{"formula": "BaMnO₃ (barium manganite)", "sg": "R3m", "case": "S_O center (site 3 of 3), 1 in 18", "xc": "GGA-PBEsol", "net spin magnetic moment per cell [μ_B]": 6, "maximum local spin moment [μ_B]": 2.386}